| compound | space group | system | functional | Seebeck coefficient at 300 K (doping 1e+18 per cm³) [μV/K] | Seebeck coefficient at 300 K (doping 1e+19 per cm³) [μV/K] | Seebeck coefficient at 300 K (doping 1e+20 per cm³) [μV/K] | Seebeck coefficient at 300 K (doping 1e+21 per cm³) [μV/K] |
|---|---|---|---|---|---|---|---|
| WOCl₄ (tungsten oxytetrachloride) | I4, #79 | conduction electrons | r2SCAN with spin–orbit coupling | -628 | -430 | -238 | -87 |